Compound  Symmetry  System  Functional  Remark  Electron band mass [m0]  observed
BaFeSO<sub>6</sub>  P312  -  HSE06  -  1.81  -
ZnN<sub>6</sub>  C2  (001)-plane biaxial strain: -3%  r2SCAN  doubtful  0.97  -
Sr<sub>2</sub>NF  Fd-3m  -  OFR2  -  0.36  -
OsO2F4  P61  +0.5% biaxial strain in the (0001) plane  rVV10  -  3.50  -
C<sub>6</sub>H<sub>12</sub>N<sub>2</sub>PdS<sub>4</sub>  P-1  -3% biaxial strain in (100), no Poisson relaxation  r2SCAN+rVV10  doubtful  5.97  -
ScY<sub>2</sub>AlGaN<sub>5</sub>  Cm  -  BLYP  doubtful  1.07  -
Al2SiO5  Pnnm  +3.6% shear strain between [100] and [001]  PBEsol  doubtful: the differences between the cells may be largely numerical noise or rounding  0.44  -
SiBr<sub>3</sub>At  Pmn2<sub>1</sub>  -  HSE06+D3  -  0.70  -
Pb<sub>2</sub>Hg<sub>3</sub>Te<sub>5</sub>  I-4m2  -  TASK  -  0.34  -
Ca<sub>3</sub>VN<sub>3</sub>  Cmcm  -  PBEsol  -  0.94  -
NaCuIn<sub>2</sub>Se<sub>2</sub>Te<sub>2</sub>  C2  -  r2SCAN  -  0.11  -
Cu<sub>2</sub>InAlS<sub>2</sub>Se<sub>2</sub>  P1  under 4.5 GPa  HSE06  -  0.18  -
Na<sub>4</sub>LiI<sub>5</sub>  R-3m  (11-20)-plane biaxial strain: -1%  r2SCAN  -  0.29  -
Pb2TiSnO6  Pmm2  -  LAK  -  0.69  -
C<sub>10</sub>H<sub>20</sub>MgO<sub>12</sub>  P-1  -  optB88-vdW  -  2.08  -
K<sub>2</sub>SCl<sub>4</sub>I<sub>2</sub>  I4/mmm  -  r2SCAN  -  0.35  -
CsAsCl<sub>6</sub>  F-43m  constrained to the CsVCl<sub>6</sub> lattice  MS-B86bl  -  1.59  -
BaZnO<sub>2</sub>  P3<sub>1</sub>21  +2% uniaxial deformation along [0001], cell otherwise fixed  r2SCAN  -  0.39  -
SrNiO<sub>3</sub>  P6<sub>3</sub>mc  -  WC  -  1.63  -
Fr<sub>4</sub>CuBr<sub>3</sub>  Cmmm  -  r2SCAN  -  0.55  -
C<sub>2</sub>N<sub>4</sub>O<sub>4</sub>S<sub>3</sub>  C2/c  -3% biaxial strain in (001), no Poisson relaxation  r2SCAN+D3(BJ)  -  2.59  -
RbGaBr<sub>6</sub>  P1  -  HSEsol  doubtful  1.92  -
CaO<sub>2</sub>  C2/c  -  HSE06  doubtful  0.89  -
LiVRhTl  F-43m  constrained to the LiTaRhTl lattice  vdW-DF-C09  -  0.59  -
Mo₂VReS₈  Imm2, No. 44  ε_biax = -1.2% in the (010) plane  rev-vdW-DF2  doubtful  0.68  -
NaBiHf2O6  C2/m  on the lattice of NaBiTi2O6  PBEsol  -  1.37  -
Pb<sub>3</sub>Hg<sub>2</sub>S<sub>5</sub>  I4/mmm  -  TASK  -  0.22  -
33R-SiC  R3m  at 8 GPa  GFN1-xTB (tight binding)  -  0.57  SiC (phase not stated) at ambient pressure: electron mass 0.6 m_e (mean value)
La<sub>3</sub>CuPbS<sub>7</sub>  P6<sub>3</sub>  -  r2SCAN  -  0.70  -
BeAs<sub>2</sub>  C2/c  under 12 GPa  HSE06  doubtful  0.35  -
Cd3Be3S2Se4  P3m1  -  PBEsol  -  0.17  -
CBr<sub>3</sub>F<sub>3</sub>Ge  C2/m  under 4 GPa  r2SCAN+D3(BJ)  -  1.34  -